Calculated properties

At the optB88-vdW level, a Ta2AlO6(0 0 1) slab in P4_2/mnm, tetragonal (13.4 Å thick) shows a workfunction of 5.18 eV.

According to HISS, a WNi2(1 1 0) slab in Immm, orthorhombic (10.6 Å thick) has a workfunction of 5.18 eV.

According to HISS, a HfTi2Se(0 1 0) slab in Cmcm, orthorhombic (14.6 Å thick) has a workfunction of 3.54 eV.

According to HSEsol, the (010) surface of BaLa5Sb6 in C2/m (13.9 Å film) has a workfunction of 4.00 eV.